Calculated properties

Calculations on hexagonal CoAg(112̄0) surface (P6̄m2, No. 187) (6.6 Å slab) with optB88-vdW yield a calculated band gap E_g of 0.0 eV.